| Compound | Space group | System | Method | Remark | Highest optical phonon frequency at Γ [cm⁻¹] |
|---|---|---|---|---|---|
| FeCuN | P4/nmm | at 12 GPa | hybrid DFT (HSE06) | without LO-TO splitting | 590 |